{"compound": "the reaction SiCl2F* → SiClF* + Cl* on Mo/Si-terminated tetragonal MoSi2(110)", "method": "optB88-vdW//rev-vdW-DF2", "remark": "the same calculation in rev-vdW-DF2 missed its lab check", "activation barrier from the adsorbed reactant [eV]": 0.02}